hexagonal Ga2TeSe (P-6m2)
functional: PET-OMat-S+D3(BJ) (machine-learned potential)
lowest optical-branch frequency at the BZ center (negative for an imaginary mode): 18.73 cm-1

zinc-blende FeN
functional: DFT (r2SCAN)
remark: doubtful
density of states within about 0.4 eV of the Fermi energy: 0.568 states/eV per atom

VTa2NbSe8 (Pmmm)
functional: DFT (r2SCAN)
net spin moment: 0.18 μB/atom

tetragonal Ba4PbTi5O15 (P4/mmm), uniaxial strain ε = -1% along [110]
functional: MACE-MPA-0 (machine-learned potential)
energy difference ΔE with respect to the unstrained lattice: 1.084 meV/atom
uniaxial stress (tension positive): -2.684 GPa

cubic Fe3Co8Si5 (Pm-3m)
functional: DFT-PBE
cell volume per atom: 11.0 Å3/atom

LiMn3Fe2O8 (R3m), at 1.5 GPa
functional: DFT-PBEsol
relative volume change: -0.766 %

monoclinic SnGe3Se2S2 (Pm), +3% isotropic strain within the (001) plane
functional: GW (G0W0 from PBE)
calculated min. direct gap: 1.427 eV

Pd2Ni2GeSi3 (Pm), +1.5% shear strain between [010] and [100]
functional: DFT-PBE
average nearest-neighbor distance ⟨dNN⟩: 2.358 Å
d_min(Pd–first shell): 2.403 Å
d_max from Pd to its first coordination shell: 2.904 Å